Relaxed structures from a DFT study of the aqueous cleavage of the Si-Ge bond of Si(OH)3-GeH3 (a cluster model of SiGe) by water (helped by NH3); 3 further explicit waters

They can include metastable forms and fragments. Learned potentials proposed many of the starting structures.

The reactants' complex (1 Ge, 17 H, 1 N, 7 O and 1 Si atoms, singlet), relaxed in B3LYP-D4 in a continuum of water:
27
pbc="F F F"
O 0.386 -1.121 -2.059
Si -0.874 -0.962 -0.997
O -0.431 -0.904 0.538
O -1.774 -2.31 -1.389
Ge -2.143 0.991 -1.575
O 2.115 -1.226 1.183
N -0.062 1.486 1.697
O 1.526 2.609 -0.381
O -1.843 -2.148 2.431
O 2.613 0.174 -1.068
H 1.214 -0.642 -1.821
H 1.136 -1.194 0.958
H -2.593 -2.447 -0.889
H -1.301 2.287 -1.481
H -3.36 1.206 -0.64
H -2.706 0.947 -3.017
H 2.361 -2.161 1.137
H 0.44 1.393 2.585
H -0.267 0.521 1.283
H 0.529 2.006 1.009
H -0.934 1.998 1.86
H 1.959 1.773 -0.682
H 0.858 2.797 -1.059
H -1.644 -3.092 2.341
H -1.314 -1.708 1.708
H 2.607 -0.358 -0.227
H 3.5 0.084 -1.446

The products' complex (1 Ge, 17 H, 1 N, 7 O and 1 Si atoms, singlet), relaxed in B3LYP-D4 in a continuum of water:
27
pbc="F F F"
O 0.87 -0.403 0.978
Si -0.667 -0.367 1.401
O -1.184 -1.663 2.292
O -1.042 0.893 2.412
Ge -0.827 -3.622 -1.19
O -0.79 1.857 -1.455
N 1.29 -0.168 -1.603
O 2.276 1.799 1.207
O -0.078 3.082 0.9
O -1.666 -0.314 0.075
H 1.774 0.923 1.189
H -0.962 -2.536 1.936
H -0.81 1.771 2.04
H -0.65 -2.586 -2.313
H 0.166 -3.327 -0.054
H -0.555 -5.031 -1.75
H 0.658 0.608 -1.861
H -1.379 2.37 -2.028
H 1.162 -0.337 -0.533
H 2.258 0.084 -1.824
H 1.031 -1.007 -2.131
H 2.66 1.861 2.094
H -2.265 -3.558 -0.648
H 0.861 2.78 1.032
H -0.089 4.033 1.086
H -1.473 0.413 -0.559
H -0.569 2.445 -0.691

An intermediate (1 Ge, 17 H, 1 N, 7 O and 1 Si atoms, singlet), relaxed in B3LYP-D4 in a continuum of water:
27
pbc="F F F"
O -1.928 -0.747 0.775
Si -0.779 -1.033 -0.429
O -1.239 -2.716 -0.514
O 0.819 -1.319 0.054
Ge -1.273 -0.602 -2.743
O -1.514 0.121 3.36
N 1.738 1.594 -1.588
O 2.49 0.128 1.671
O 0.322 1.789 2.154
O -0.375 0.832 -0.256
H -2.472 -1.533 0.936
H -0.875 -3.208 -1.264
H 1.021 -2.263 0.134
H -0.981 -1.835 -3.636
H -0.528 0.593 -3.385
H -2.784 -0.306 -2.922
H -1.714 -0.186 2.443
H -2.322 0.563 3.661
H 1.541 2.251 -2.346
H 2.418 2.044 -0.97
H 2.208 0.788 -2.008
H 1.932 -0.393 1.044
H 3.154 0.563 1.115
H -0.28 1.27 2.736
H 1.161 1.273 2.125
H -0.204 1.187 0.666
H 0.464 1.145 -0.814

An intermediate (1 Ge, 17 H, 1 N, 7 O and 1 Si atoms, singlet), relaxed in B3LYP-D4 in a continuum of water:
27
pbc="F F F"
O 0.03 -2.084 -1.331
Si -0.739 -1.51 0.173
O -1.57 -2.968 0.423
O 0.797 -1.41 0.92
Ge -1.726 0.301 -1.082
O -1.561 -0.818 1.61
N 1.007 2.505 0.578
O -0.543 1.428 2.647
O 1.612 -0.501 -2.842
O 2.504 0.341 -0.34
H 0.6 -2.861 -1.211
H -1.404 -3.63 -0.263
H 0.744 -1.101 1.836
H -1.766 1.657 -0.329
H -3.22 -0.007 -1.388
H -1.101 0.625 -2.465
H 2.295 0.16 -1.285
H -1.72 -1.462 2.319
H 1.601 1.727 0.187
H 0.418 2.136 1.367
H 0.392 2.867 -0.158
H -0.959 0.596 2.279
H -1.287 2.001 2.887
H 1.04 0.16 -3.262
H 0.984 -1.078 -2.325
H 1.607 3.265 0.915
H 1.967 -0.337 0.139

An intermediate (1 Ge, 17 H, 1 N, 7 O and 1 Si atoms, singlet), relaxed in B3LYP-D4 in a continuum of water:
27
pbc="F F F"
O 2.794 2.289 1.797
Si 1.48 1.584 1.121
O 0.671 2.734 0.296
O 2.007 0.434 0.086
Ge -2.578 -0.43 0.897
O 1.717 -2.136 0.651
N 0.391 -0.021 -2.222
O -0.383 -2.544 -1.097
O 0.605 0.917 2.336
O -1.445 1.912 -1.186
H 0.742 0.001 -3.184
H -0.127 2.485 -0.238
H 1.951 -0.527 0.365
H -1.402 -0.78 1.942
H -2.587 -1.924 0.294
H -3.742 -0.734 1.947
H -1.956 1.301 -0.581
H 0.953 -2.365 0.069
H 1.146 0.209 -1.547
H -0.367 0.678 -2.094
H 2.667 3.063 2.366
H -1.226 -2.41 -0.614
H 0.038 -0.971 -1.986
H 1.396 -2.28 1.555
H -0.179 0.37 2.115
H -2.092 2.543 -1.538
H -0.475 -3.397 -1.549
